Calculated properties

compound, symmetry, functional, elastic Debye temperature [K]
In3BAs3Sb, Pm, PET-MAD-S 1.6 (machine-learned potential), 237.8